Computed values

Crystal	System	Method	Result
GeBiSbTe₄	point defect Ge_Te× (next to 3 Bi and 3 Sb) in a sheet, 28-atom supercell	PBEsol	height between the outermost atoms 10.85 Å; mean outward shift of the defect site's first shell of neighbours -0.192 Å; largest shift of a host atom 0.290 Å
HfSnS2Se2	Cl substituting for S in a sheet, 25% Cl	r2SCAN	height between the outermost atoms 3.118 Å; mean distance from the doped site to its 3 nearest neighbours 2.772 Å; change in area per atom 2.632 %
BiSb3Te6	neutral Te-on-Sb antisite (site 1 of 3) in a sheet, 20-atom cell	LDA	height between the outermost atoms 7.400 Å; mean outward shift of the defect site's first shell of neighbours 0.078 Å; largest shift of a host atom 0.325 Å
InSbSe₃	point defect Sb_Se× (next to 3 In and 3 Sb) in a sheet, 35-atom supercell	r2SCAN	height between the outermost atoms 6.926 Å; mean outward shift of the defect site's first shell of neighbours 0.072 Å; largest shift of a host atom 0.334 Å